DFT results

TMA on Ge(111) whose top Ge atoms each carry one Cl, coverage 0.80 per nm², intact | RPBE-D3//r2SCAN+rVV10 (remark: not checked against measurements; counts from the monomer, though the vapour can be largely dimers) | adsorbate binding energy Eb (more negative = stronger binding): -0.34 eV
hexafluorobutadiene adsorbed on a free sheet of graphene, coverage 0.77 per nm², intact | rev-vdW-DF2//r2SCAN+rVV10 (remark: not checked against measurements) | adsorbate binding energy Eb (more negative = stronger binding): -0.40 eV
HCHO adsorbed on the clean m-HfO2(-111) surface, coverage 0.76 per nm², intact | RPBE-D3//r2SCAN+rVV10 (remark: a bond of the surface opens) | adsorbate binding energy Eb (more negative = stronger binding): -1.40 eV
adsorbed SiH2Cl2 on a bare α-MoO3 (010) surface, coverage 0.77 per nm², intact | ωB97M-V//r2SCAN+rVV10 (remark: not checked against measurements; at best metastable, as a reacted form is lower in r2SCAN+rVV10) | adsorbate binding energy Eb (more negative = stronger binding): -0.32 eV
(CH3)2NNH2 adsorbed on Hf/N-terminated HfN(100) | optB88-vdW//rev-vdW-DF2 (remark: the same calculation in rev-vdW-DF2 missed its lab check; the program warned about an electronic state) | adsorption energy ΔE_ads (exothermic negative): -1.54 eV | formation energy taking CH4(g), NH3(g) and H2(g) as reference states: 1.84 eV
SiHBr3 adsorbed on Si-terminated hexagonal MoSi2(10-11) | RPBE//rev-vdW-DF2 (remark: the same calculation in rev-vdW-DF2 missed its lab check) | adsorption energy ΔE_ads (exothermic negative): 0.26 eV | formation energy taking HBr(g), SiH4(g) and H2(g) as reference states: -1.79 eV
H2O adsorbed on Si(111), with one H on each top Si atom, coverage 0.87 per nm², intact | CCSD(T)-corrected RPA+rSE//r2SCAN+rVV10 (remark: not checked against measurements) | adsorbate binding energy Eb (more negative = stronger binding): -0.09 eV
Co(CH2CHCH2)(CO)3 adsorbed on Co(0001) | RPBE//rev-vdW-DF2 (remark: the same calculation in rev-vdW-DF2 missed its lab check) | adsorption energy ΔE_ads (exothermic negative): -0.18 eV | formation energy referenced to solid Co and gas-phase CH4, H2O and H2: 9.44 eV
atomic H adsorbed on Mo(110), with half a layer of O in threefold hollows (2×1), coverage 0.89 per nm² | RPA@PBEsol//r2SCAN+rVV10 (remark: not checked against measurements) | adsorbate binding energy Eb (more negative = stronger binding): -2.69 eV
adsorbed C2H4 on Al3Sc(111) (mixed Al/Sc termination, N precoverage 13.8 nm⁻²), 1.16 nm² cell | r2SCAN+rVV10//rev-vdW-DF2 (remark: the same calculation in rev-vdW-DF2 missed its lab check on clean surfaces; the surface itself rearranges; the layer rearranges into a lower form than its reference; the layer is metastable) | adsorption energy ΔE_ads (exothermic negative): -2.04 eV | change in adsorption energy relative to the clean surface (positive = weaker binding): -0.89 eV
bis(N,N'-diisopropylacetamidinato)magnesium adsorbed on α-cristobalite SiO2(101) with 4.9 single silanols per nm², coverage 0.61 per nm², intact | r2SCAN+rVV10 (remark: this method missed its lab check; at best metastable, as a reacted form is lower in r2SCAN+rVV10) | adsorbate binding energy Eb (more negative = stronger binding): -1.56 eV
N2O adsorbed on ethylbenzene-precovered Ru(0001) (1.3 PhEt/nm²), 1.59 nm² cell, PhEt: ethylbenzene | RPBE//rev-vdW-DF2 (remark: the same calculation in rev-vdW-DF2 missed its lab check on clean surfaces) | adsorption energy ΔE_ads (exothermic negative): -0.35 eV
cyclo[CH2CH2CH2CH2CH2] adsorbate on CsCl-type RuSi(110), Ru/Si-terminated | r2SCAN+rVV10//rev-vdW-DF2 (remark: the same calculation in rev-vdW-DF2 missed its lab check) | adsorption energy ΔE_ads (exothermic negative): -0.66 eV | energy of formation from CH4(g) and H2(g): 3.27 eV
Hf(OiPr)4 adsorbed on amorphous Si3N4 with 4.3 NH2 and 4.3 NH per nm², coverage 0.43 per nm², intact | RPBE-D3//r2SCAN+rVV10 (remark: not checked against measurements; partly dissociated, with a bond stretched by over 18%; one small patch, and a learned potential made the glass; counts from the monomer, though the vapour can be largely dimers; the surface is metastable, as it has a lower form; a bond of the surface opens) | adsorbate binding energy Eb (more negative = stronger binding): -1.74 eV
hexane adsorbed on bare Cu(111), coverage 0.67 per nm², intact | rev-vdW-DF2 (remark: the same calculation in r2SCAN+rVV10 missed its lab check) | adsorbate binding energy Eb (more negative = stronger binding): -0.59 eV
PF3 on P-precovered Rh(111) (5.1 P/nm²), 1.57 nm² cell | optB88-vdW//rev-vdW-DF2 (remark: the same calculation in rev-vdW-DF2 missed its lab check on clean surfaces; the surface itself rearranges) | adsorption energy ΔE_ads (exothermic negative): -1.45 eV
Al(C2H5)3 adsorbed on Al/Ni-terminated NiAl(110) precovered with 2.1 CH2CHCH2 per nm², 0.94 nm² cell | rev-vdW-DF2 (remark: this method missed its lab check on clean surfaces) | adsorption energy ΔE_ads (exothermic negative): -1.08 eV | change in adsorption energy relative to the clean surface (positive = weaker binding): 0.11 eV
HBr adsorbed on single-layer MoS2 without a substrate, coverage 0.72 per nm², intact | HSE06-D3//r2SCAN+rVV10 (remark: not checked against measurements) | adsorbate binding energy Eb (more negative = stronger binding): -0.28 eV
CpH adsorbed on Al-terminated RuAl(100) | optB88-vdW//rev-vdW-DF2 (remark: the same calculation in rev-vdW-DF2 missed its lab check) | adsorption energy ΔE_ads (exothermic negative): -1.57 eV | energy of formation from CH4(g) and H2(g): 4.40 eV
AlI3 on the hydroxylated (0001) face of alpha-phase Al2O3 bearing 15.3 bridging OH nm⁻², coverage 0.73 per nm², intact | RPBE-D3//r2SCAN+rVV10 (remark: not checked against measurements; counts from the monomer, though the vapour can be largely dimers) | adsorbate binding energy Eb (more negative = stronger binding): -2.63 eV
H2O2/wurtzite ZnO(10-10) adsorption system, fluorinated surface with 11.9 fluorine atoms/nm², coverage 0.75 per nm², intact | r2SCAN+rVV10 (remark: not checked against measurements; the surface is metastable, as it has a lower form) | adsorbate binding energy Eb (more negative = stronger binding): -1.18 eV
H2O adsorbate on 4H-SiC(000-1) with a complete C–H termination layer, coverage 1.02 per nm², intact | rev-vdW-DF2//r2SCAN+rVV10 (remark: not checked against measurements) | adsorbate binding energy Eb (more negative = stronger binding): -0.13 eV
SiCl4 adsorbed on Si-terminated C54-TiSi2(111) precovered with 8.8 Si per nm², 1.36 nm² cell | r2SCAN+rVV10//rev-vdW-DF2 (remark: the same calculation in rev-vdW-DF2 missed its lab check on clean surfaces) | adsorption energy ΔE_ads (exothermic negative): -0.38 eV | change in adsorption energy relative to the clean surface (positive = weaker binding): 0.00 eV
benzotriazole adsorbed on hydroxylated monoclinic ZrO2(-111), with 4.5 bridging OH per nm², coverage 0.75 per nm², intact | RPBE-D3//r2SCAN+rVV10 (remark: not checked against measurements; at best metastable, as a reacted form is lower in r2SCAN+rVV10; a bond of the surface opens) | adsorbate binding energy Eb (more negative = stronger binding): -1.31 eV